Calculated properties

NaRbCsF3 (space group P21/m) was studied in HSE06, where its calculated electronic band gap equals 7.57 eV.
PdCs2I6 (space group Fm-3m) was studied in r2SCAN+rVV10, where its calculated electronic band gap equals 0.00 eV.
CoGe$_{4}$ (cobalt germanide) (space group I4/mmm, No. 139) was studied in r²SCAN, where its calculated electronic band gap equals 0.00 eV.
Within HSE06, H2ICl2 (space group C2/c) is found to have a calculated electronic band gap of 0.00 eV.